Zr2S3Se in C2/m
functional: rev-vdW-DF2
lattice constant a: 15.93 Å
lattice constant b: 3.688 Å
lattice constant c: 12.39 Å
density: 4.154 g/cm³
mean distance to the nearest neighbour: 2.574 Å
β of the conventional cell: 128.3 °

C4O2Se4 in P2_1/c
functional: HSE06+D3
lattice constant a: 4.194 Å
lattice constant b: 12.20 Å
lattice constant c: 8.034 Å
density: 3.218 g/cm³
mean distance to the nearest neighbour: 1.500 Å
β of the conventional cell: 96.03 °